Calculated properties

We ran PW6B95-D3(BJ)//ωB97X-D3(BJ) on the gas-phase ligand exchange SiH3N(CH3)2 + AlI3 → SiH3I + Al(N(CH3)2)I2 (remark: not checked against measurements) and found that its H(products) − H(reactants) at 298 K is 14.1 kJ mol⁻¹.

When the gas-phase reaction TaI3 → TaI2 + I is calculated with ωB97M-V//PBE0-D3(BJ) (remark: not checked against measurements; a ground state's spin is unsure), the 298 K enthalpy of reaction is 308.4 kJ mol⁻¹.

We ran r2SCAN-D4//PBE0-D3(BJ) on the gas-phase reaction SnCl3(NEtMe) → SnCl3(NHMe) + C2H4 (remark: not checked against measurements) and found that its molar enthalpy of reaction, Δ_rH_m, at 298 K is 87.5 kJ mol⁻¹.

When the gas-phase reaction Al(OMe)3 + HF → AlF(OMe)2 + MeOH is calculated with ωB97M(2)//PBE0-D3(BJ) (remark: not checked against measurements), the molar enthalpy of reaction, Δ_rH_m, at 298 K is -46.5 kJ mol⁻¹.

We ran r2SCAN-D4//PBE0-D3(BJ) on the gas-phase reaction Se(NEt2)2 → SeH(NEt2) + EtN=CHMe (remark: not checked against measurements) and found that its molar enthalpy of reaction, Δ_rH_m, at 298 K is 31.1 kJ mol⁻¹.

When the gas-phase reaction Hf(CH3)2Cp2 + Si(NH2)4 → Hf(CH3)(NH2)Cp2 + Si(CH3)(NH2)3 (second reactant: a molecular model of an amino group; surface modeled: silicon nitride) is calculated with PBE0-D3(BJ)//ωB97X-D3(BJ) (remark: not checked against measurements), the H(products) − H(reactants) at 298 K is -35.7 kJ mol⁻¹.

We ran PBE0-D3(BJ)//ωB97X-D3(BJ) on the gas-phase formation of Cu(OOH) and HCl from CuCl and H₂O₂ by protonolysis (remark: the same calculation in ωB97M-V missed its lab check on transition metals' reaction enthalpies) and found that its H(products) − H(reactants) at 298 K is 116.8 kJ mol⁻¹.

When the gas-phase reaction Al(acac)Cl2 → AlCl2 + acac (acac: acetylacetonate) is calculated with CCSD(T)//PBE0-D3(BJ) (remark: not checked against measurements), the 298 K enthalpy of reaction is 586.2 kJ mol⁻¹.

When the gas-phase reaction Si(CH3)3(NHSi(CH3)3) + SiH(OSiH3)3 → SiH(CH3)3 + Si(CH3)3(NHSi(OSiH3)3) (second reactant: a molecular model of a hydride; surface modeled: silica) is calculated with PW6B95-D3(BJ)//ωB97X-D3(BJ) (remark: not checked against measurements), the H(products) − H(reactants) at 298 K is -22.3 kJ mol⁻¹.

We ran ωB97M-V//ωB97X-D3(BJ) on the vapor-phase ligand metathesis of TaCl₅ with AlH₃ giving TaHCl₄ and AlH₂Cl (remark: not checked against measurements) and found that its H(products) − H(reactants) at 298 K is -46.8 kJ mol⁻¹, its ΔG of reaction at 100 °C and 1 bar is -57.5 kJ mol⁻¹, its ΔG of reaction at 200 °C and 1 bar is -60.6 kJ mol⁻¹, its ΔG of reaction at 300 °C and 1 bar is -63.6 kJ mol⁻¹ and its ΔG of reaction at 400 °C and 1 bar is -66.6 kJ mol⁻¹.

We ran PBE0-D3(BJ)//ωB97X-D3(BJ) on the gas-phase ligand exchange Ni(CH2CHCH2)Cp + Al(CH3)3 → Ni(CH3)Cp + Al(CH2CHCH2)(CH3)2 (remark: not checked against measurements) and found that its H(products) − H(reactants) at 298 K is 93.3 kJ mol⁻¹.

We ran ωB97M(2)//PBE0-D3(BJ) on the gas-phase reaction CH2CHCHCH2 → CH2CHCCH + H2 (remark: not checked against measurements) and found that its 298 K enthalpy of reaction is 181.5 kJ mol⁻¹.

We ran r2SCAN-D4//ωB97X-D3(BJ) on the gas-phase abstraction reaction of H atoms with ScCl₃ to give ScCl₂ and HCl (remark: the same calculation in ωB97M-V missed its lab check on transition metals' reaction enthalpies) and found that its H(products) − H(reactants) at 298 K is 83.9 kJ mol⁻¹.

We ran PBE0-D3(BJ)//ωB97X-D3(BJ) on the formation of Al(SiHCl₂)(CH₃)₂ from AlH(CH₃)₂ and SiCl₂ via gas-phase insertion and found that its H(products) − H(reactants) at 298 K is -160.1 kJ mol⁻¹.

We ran CCSD(T)//PBE0-D3(BJ) on the gas-phase reaction Y(MeCp)3 + H2O → Y(MeCp)2(OH) + MeCpH (remark: not checked against measurements) and found that its molar enthalpy of reaction, Δ_rH_m, at 298 K is 18.8 kJ mol⁻¹.

We ran optB88-vdW//PBE0-D3(BJ) on the gas-phase reaction Al(C2H5)F2 → Al(CH2)F2 + CH3 (remark: not checked against measurements) and found that its 298 K enthalpy of reaction is 337.5 kJ mol⁻¹.